DFT results

surface reaction SiH3_ads → SiH2_ads + H_ads on single-crystal Mo(110) by r²SCAN+rVV10//rev-vdW-DF2 (remark: not checked against measurements) -> reaction energy (each species adsorbed separately) -0.45 eV
bare Ru(0001) slab, reaction IMe → C5H7N2* + H* (by C-H scission; IMe = 1,3-dimethylimidazol-2-ylidene), 1.01 nm² supercell by rev-vdW-DF2//r²SCAN+rVV10 (remark: not checked against measurements) -> reaction energy (from the separated reactants to the adsorbed products, with the surface annealed) -2.96 eV